PBEsol gives a Sc$_\text{Ir}^{0}$ center in rhombohedral IrFe$_{3}$Sc$_{2}$ (space group R-3m) (24-atom cell, from the pure elements) a formation enthalpy of 2.5 eV.
r²SCAN gives a Vac$_\text{Sr}^{0}$ center in orthorhombic Sn$_{4}$InSr (space group Immm) (24-atom cell, from the pure elements) a formation enthalpy of 2.9 eV.
PBEsol gives a Vac$_\text{Na}^{0}$ center in β-ThNa$_{2}$F$_{6}$ (27-atom cell, from the pure elements) a formation enthalpy of 6.5 eV.
mBEEF gives a Vac$_\text{Ga}^{0}$ center (site 6 of 7) in triclinic Ga$_{7}$PSb$_{6}$ (space group P1) (28-atom cell, from the pure elements) (remark: doubtful: it includes the strain energy of another functional's geometry) a formation enthalpy of 2.5 eV.
SevenNet-0 (machine-learned potential) gives an In$_\text{Sc}^{0}$ center (12-fold site) in tetragonal Al$_{2}$InSc$_{5}$ (space group I4/mcm) (32-atom cell, from the pure elements) a formation enthalpy of 0.1 eV.
SCAN+rVV10 predicts that a Vac$_\text{Te}^{0}$ center in monoclinic Pt$_{3}$S$_{4}$Te$_{2}$ (space group C2/m) (27-atom cell, from the pure elements) (remark: doubtful: it includes the strain energy of another functional's geometry) has a formation enthalpy of 2.2 eV.
MS-PBEl gives a neutral Sn-on-Mg antisite in MgSn2 (space group R32) (24-atom cell, Sn-rich) (remark: doubtful: it includes the strain energy of another functional's geometry) a formation enthalpy of -0.1 eV.
PBEsol gives a neutral Ti-on-Pd antisite (site 3 of 5) in ZrTiPd14 (space group P4/mmm) (32-atom cell, from the pure elements) a formation enthalpy of -2.4 eV.
r²SCAN gives an In$_\text{Ga}^{0}$ center in tetragonal Ga$_{2}$In$_{2}$Ca (space group I4/mmm) (25-atom cell, from the pure elements) a formation enthalpy of 0.3 eV.
HSE06 gives a Vac$_\text{Ag}^{0}$ center (4-fold site) in tetragonal Bi$_{4}$Ag$_{3}$MgSr$_{2}$ (space group P-4m2) (30-atom cell, from the pure elements) (remark: doubtful: it includes the strain energy of another functional's geometry) a formation enthalpy of 0.1 eV.
SevenNet-l3i5 (machine-learned potential) gives a Vac$_\text{Zr}^{0}$ center (site 1 of 3) in trigonal Zr$_{10}$Si$_{7}$ (space group P-31m) (34-atom cell, Si-rich) a formation enthalpy of 1.5 eV.
r²SCAN predicts that a Vac$_\text{Ni}^{0}$ center (next to 6 Ni and 6 Pt) in monoclinic Ni$_{5}$Pt$_{7}$ (space group P2/m) (24-atom cell, Pt-rich) has a formation enthalpy of 1.2 eV.
HSE06 gives an Ir$_\text{Ca}^{0}$ center in tetragonal Ga$_{4}$ZnIr$_{3}$Ca$_{2}$ (space group P-4m2) (30-atom cell, from the pure elements) (remark: doubtful: it includes the strain energy of another functional's geometry) a formation enthalpy of 3.1 eV.
SevenNet-0 (machine-learned potential) gives a neutral Sn vacancy in Rb4Zn2PbSn (space group Amm2) (32-atom cell, from the pure elements) a formation enthalpy of 1.0 eV.
PET-MAD-S 1.6 (machine-learned potential) gives a Vac$_\text{La}^{0}$ center in trigonal ZnPd$_{6}$La$_{2}$ (space group P-3m1) (27-atom cell, from the pure elements) a formation enthalpy of 4.8 eV.
r²SCAN gives a neutral Zn vacancy (site 2 of 2) in CuZn2GaSe4 (space group R3m) (32-atom cell, from the pure elements) a formation enthalpy of 0.2 eV.
PBEsol gives a Vac$_\text{Cu}^{0}$ center in hexagonal Zn$_{9}$Cu$_{2}$Ca (space group P6/mmm) (36-atom cell, from the pure elements) a formation enthalpy of 0.8 eV.
LDA gives a Li$_\text{i}^{0}$ center in monoclinic CuYSe$_{2}$ (space group P2$_{1}$/c) (32-atom cell, from the pure elements) (remark: doubtful: it includes the strain energy of another functional's geometry) a formation enthalpy of -0.3 eV.
PBEsol predicts that an Y$_\text{In}^{0}$ center in hexagonal In$_{2}$RhY$_{6}$ (space group P-62m) (27-atom cell, from the pure elements) has a formation enthalpy of 1.3 eV.
PBEsol gives an As$_\text{P}^{0}$ center (site 3 of 3) in orthorhombic AlGa$_{6}$P$_{3}$As$_{4}$ (space group Imm2) (28-atom cell, from the pure elements) a formation enthalpy of 0.2 eV.
MS-PBEl gives a Vac$_\text{P}^{0}$ center (site 4 of 4) in trigonal Ga$_{6}$P$_{4}$AsSb (space group P3m1) (36-atom cell, from the pure elements) (remark: doubtful: it includes the strain energy of another functional's geometry) a formation enthalpy of 3.4 eV.
MS0 gives a Sn$_\text{Cd}^{0}$ center in orthorhombic SnCdGe$_{2}$O$_{7}$ (space group Imma) (44-atom cell, from the pure elements) (remark: doubtful: it includes the strain energy of another functional's geometry) a formation enthalpy of 1.2 eV.
HSE06 predicts that a Vac$_\text{As}^{0}$ center in orthorhombic ordered In$_{0.25}$Ga$_{0.75}$As$_{0.25}$Sb$_{0.75}$ (space group Pmm2) (32-atom cell, from the pure elements) has a formation enthalpy of 2.9 eV.
PBEsol predicts that a Vac$_\text{Hg}^{0}$ center in tetragonal SnHgCuAgTe$_{4}$ (space group I-4) (32-atom cell, from the pure elements) (remark: doubtful) has a formation enthalpy of 1.2 eV.